Computed values

Within HSE06, the (001) surface of BiF2Cl (Cmcm) (3.6 Å film) is found to have an E_vac − E_CBM of 4.52 eV.

A (001)-oriented surface of Tl₂CdGeSe₄ (I4̄2m) (13.4 Å thick film) was studied in HSE06, where its E_vac − E_CBM equals 5.36 eV.

Within r2SCAN, a (100)-oriented surface of BaMgO₂ (P4/nmm) (5.9 Å thick film) is found to have an E_vac − E_CBM of 1.16 eV.

Within r2SCAN, a (110)-oriented surface of TlCuZrSe₃ (Cmcm) (7.4 Å thick film) is found to have an E_vac − E_CBM of 3.89 eV.

The (010) surface of Zr2N2O (C2/m) (8.5 Å film) was studied in PBEsol, where its E_vac − E_CBM equals 3.32 eV.

Within r2SCAN, Mo substituting for W (next to 2 Se and 4 Te) in a sheet of W2SeTe3 (1 in 12) (remark: doubtful) is found to have an E_vac − E_CBM of 3.88 eV.

A (100)-oriented surface of BiInSe₃ (Pnma) (9.8 Å thick film) was studied in PBEsol, where its E_vac − E_CBM equals 5.14 eV.

Within PBEsol, the (010) surface of Ba4SbI5 (C2/m) (10.1 Å film) is found to have an E_vac − E_CBM of 2.55 eV.

A (112̄0)-oriented surface of Pb₃Sn₂Se₂Te₃ (R3m) (4.4 Å thick film) was studied in HSE06, where its E_vac − E_CBM equals 3.30 eV.

Within LDA, a (100)-oriented surface of GaAlBAs₃ (Imm2) (7.5 Å thick film) is found to have an E_vac − E_CBM of 4.82 eV.

A (100)-oriented surface of Tl₂HgSiSe₄ (I4̄2m) (11.9 Å thick film) was studied in r2SCAN+rVV10, where its E_vac − E_CBM equals 4.29 eV.

Within r2SCAN, a (100)-oriented surface of RbCa₂Cl₅ (Immm) (4.2 Å thick film) is found to have an E_vac − E_CBM of 1.51 eV.